Q: What does HSE06+D3 give for carbon dioxide (No. 60) (remark: doubtful: two programs disagree under rVV10)?
A: The cell parameter a is 4.861 Å and the unit cell dimension b is 6.421 Å.